{"formula": "triclinic Al3 As1 P1 Sb1", "sg": "P1", "case": "neutral missing phosphorus atom (v(P)) (site 1 of 2), 48-atom cell", "xc": "LDA", "remark": "doubtful", "net spin magnetisation per cell [μ_B]": 0.486, "maximum local spin moment [μ_B]": 0.047}
{"formula": "β-plutonium(III) oxide", "case": "neutral interstitial hydrogen atom (H(i)), 30-atom cell", "xc": "HSE", "net spin magnetisation per cell [μ_B]": 59, "maximum local spin moment [μ_B]": 4.223}
{"formula": "monoclinic strontium tungstate", "sg": "C2/c", "case": "gold atom occupying a tungsten lattice site (Au(W)), 1 in 4", "xc": "PBEsol+SOC", "remark": "doubtful: the moment doesn't fit the electron count, so bands are partly filled on this k-mesh", "net spin magnetisation per cell [μ_B]": 2.762, "maximum local spin moment [μ_B]": 0.563, "maximum on-site orbital magnetic moment (absolute value) [μ_B]": 0.033}
{"formula": "cubic F6 Mn1 Rb2 V1", "sg": "Fm-3m", "case": "neutral missing fluorine atom (Va(F)), 30-atom cell", "xc": "LDA+U", "net spin magnetisation per cell [μ_B]": 5, "maximum local spin moment [μ_B]": 4.606}
{"formula": "monoclinic Mg2 S3 Se3 Zn4", "sg": "Cm", "case": "neutral missing zinc atom (v(Zn)) (site 4 of 4), 24-atom cell", "xc": "GGA-PBEsol", "remark": "doubtful", "net spin magnetisation per cell [μ_B]": 0.125, "maximum local spin moment [μ_B]": 0.025}
{"formula": "trigonal As1 Ga4 In2 Sb5", "sg": "P3m1", "case": "tin atom occupying an antimony lattice site (Sn(Sb)) (site 3 of 5), 1 in 15", "xc": "HSE", "remark": "doubtful: a missing or small moment may come from starting with too little spin, or none", "net spin magnetisation per cell [μ_B]": 0.000, "maximum local spin moment [μ_B]": 0.000}
{"formula": "two-layer pseudowollastonite (calcium metasilicate)", "case": "iron atom occupying a silicon lattice site (Fe(Si)) (site 1 of 2), 1 in 6", "xc": "GGA-PBEsol", "net spin magnetisation per cell [μ_B]": 4, "maximum local spin moment [μ_B]": 2.745}
{"formula": "rhombohedral H1 La1 O1", "sg": "R-3m", "case": "neutral interstitial lithium atom (Li(i)), 24-atom cell", "xc": "r2SCAN+D3(BJ)", "net spin magnetisation per cell [μ_B]": 1, "maximum local spin moment [μ_B]": 0.034}
{"formula": "trigonal Mo2 Te8 V1 W1", "sg": "P3m1", "case": "neutral missing tellurium atom (Va(Te)) (site 6 of 8), 36-atom cell", "xc": "r2SCAN+rVV10", "net spin magnetisation per cell [μ_B]": 5, "maximum local spin moment [μ_B]": 1.983}
{"formula": "tetragonal tribarium silicate", "sg": "I4/mcm", "case": "boron atom occupying a silicon lattice site (B(Si)), 1 in 8", "xc": "LDA", "net spin magnetisation per cell [μ_B]": 1, "maximum local spin moment [μ_B]": 0.092}
{"formula": "tetragonal aluminium sulfide", "sg": "I41md", "case": "neutral missing aluminum atom (v(Al)), 40-atom cell", "xc": "GGA-PBEsol", "net spin magnetisation per cell [μ_B]": 1, "maximum local spin moment [μ_B]": 0.312}
{"formula": "orthorhombic As1 Bi1 Mg2 O6", "sg": "Cmcm", "case": "chlorine atom occupying an oxygen lattice site (Cl(O)) (4-fold site), 1 in 24", "xc": "optB88-vdW", "remark": "doubtful: the moment doesn't fit the electron count, so bands are partly filled on this k-mesh", "net spin magnetisation per cell [μ_B]": 0.526, "maximum local spin moment [μ_B]": 0.107}
{"formula": "Pt5Ni3", "sg": "P4/mmm", "case": "Zn substituting for Ni (site 1 of 2), 16.7% Zn", "xc": "LDA", "remark": "doubtful", "net spin magnetisation per cell [μ_B]": 3.838}
{"formula": "cubic In1 Mg1 Rh1 Zr1", "sg": "F-43m", "case": "neutral magnesium antisite on the zirconium site (Mg(Zr)), 32-atom cell", "xc": "GGA-PBEsol", "remark": "doubtful: the moment doesn't fit the electron count, so bands are partly filled on this k-mesh", "net spin magnetisation per cell [μ_B]": 0.562, "maximum local spin moment [μ_B]": 0.032}
{"formula": "monoclinic Ba1 O9 Pb2 Ti3", "sg": "Pm", "case": "neutral missing oxygen atom (v(O)) (site 4 of 9), 30-atom cell", "xc": "r2SCAN-L", "remark": "doubtful: the moment doesn't fit the electron count, so bands are partly filled on this k-mesh", "net spin magnetisation per cell [μ_B]": 0.657, "maximum local spin moment [μ_B]": 0.106}
{"formula": "monoclinic ordered In0.5Al0.5P0.75As0.25", "sg": "Cm", "case": "tin atom occupying an arsenic lattice site (Sn(As)), 1 in 4", "xc": "LDA", "remark": "doubtful", "net spin magnetisation per cell [μ_B]": 0.487, "maximum local spin moment [μ_B]": 0.147}
{"formula": "Ni13Al3", "sg": "Amm2", "case": "Si substituting for Al (next to 2 Al and 10 Ni), 1 in 6", "xc": "GGA-PBEsol", "remark": "doubtful", "net spin magnetisation per cell [μ_B]": 1.964}
{"formula": "monoclinic nickel metavanadate", "sg": "C2/c", "case": "neutral missing vanadium atom (Va(V)), 36-atom cell", "xc": "r²SCAN", "net spin magnetisation per cell [μ_B]": 9, "maximum local spin moment [μ_B]": 1.909}
{"formula": "In5Ga2P7", "sg": "R3m", "case": "Sn substituting for Ga (site 1 of 2), 1 in 6", "xc": "r²SCAN", "remark": "doubtful", "net spin magnetisation per cell [μ_B]": 0.375, "maximum local spin moment [μ_B]": 0.060}
{"formula": "wurtzite magnesium selenide", "case": "rhodium atom occupying a magnesium lattice site (Rh(Mg)), 1 in 24", "xc": "AM05", "net spin magnetisation per cell [μ_B]": 3, "maximum local spin moment [μ_B]": 1.732}
{"formula": "monoclinic Au2 Mg1 O4", "sg": "C2/c", "case": "neutral missing gold atom (v(Au)), 28-atom cell", "xc": "PBEsol+SOC", "remark": "doubtful: the moment doesn't fit the electron count, so bands are partly filled on this k-mesh", "net spin magnetisation per cell [μ_B]": 2.809, "maximum local spin moment [μ_B]": 0.521, "maximum on-site orbital magnetic moment (absolute value) [μ_B]": 0.079}
{"formula": "LaCoAs2", "sg": "C2/m", "case": "Cu substituting for Co, 1 in 8", "xc": "GGA-PBEsol", "remark": "doubtful", "net spin magnetisation per cell [μ_B]": 3.584}
{"formula": "monoclinic ordered CsNa0.5Li1.5As", "sg": "Pm", "case": "neutral sodium antisite on the arsenic site (Na(As)) (next to 4 Li and 2 Na), 32-atom cell", "xc": "LAK", "net spin magnetisation per cell [μ_B]": 2, "maximum local spin moment [μ_B]": 0.033}
{"formula": "rhombohedral Al1 F6 Ir1", "sg": "R-3", "case": "neutral missing fluorine atom (v(F)), 32-atom cell", "xc": "GGA-PBEsol", "net spin magnetisation per cell [μ_B]": 1, "maximum local spin moment [μ_B]": 0.506}